Calculated properties

rhodium monosilicide (Pnma, no. 62), N at a vacancy trap on the Rh sublattice, N coordinated by 3 Si and 1 Rh, vacancy formation energy included, N referenced to N2 gas and removed Rh to elemental Rh / RPBE on rescaled r2SCAN geometries (remark: not checked against measurements) / solution energy E_sol excluding zero-point energy 3.11 eV / energy of solution corrected for zero-point vibrations using r2SCAN frequencies 3.14 eV
reaction Ir(CH2CHCHCH2)Cp(g) + 18 H2O(g) → Ir(s) + 9 CO2(g) + 47/2 H2(g) / ωB97M(2) with measured sublimation enthalpies (remark: the same calculation in ωB97M-V missed its lab check) / reaction enthalpy at 298 K 6.22 eV